Simulation summary

We ran PET-OMAD-S (machine-learned potential) on Si4C [C2/m] and found that its atomic volume is 16 Å³ per atom.